Computed values

We ran DFT (r2SCAN) on Y3Sc3RhSi2 (Amm2, #38) and found that its magnetic moment is 0.00 μB per atom.
We ran DFT (r2SCAN) on the 197Au Mössbauer spectrum of Sc5Pt4Au (P4/mmm) and found that its quadrupole splitting ΔE_Q of Au is 0.54 mm/s, its V_zz(Au) is 5.12 ×10²¹ V/m² and its η_Q(Au) is 0.00.
We ran r2SCAN+rVV10 on MgHg2Te3 (Cc) and found that its single-axis rms displacement u_rms (Mg, 0 K) is 0.065 angstrom, its single-axis rms displacement u_rms (Hg, 0 K) is 0.049 angstrom and its single-axis rms displacement u_rms (Te, 0 K) is 0.044 angstrom.
We ran DFT (r2SCAN) on V2Co3Pt (Cmmm, #65) and found that its V_zz(Pt) is 5.11 ×10²¹ V/m² and its η_Q(Pt) is 0.49.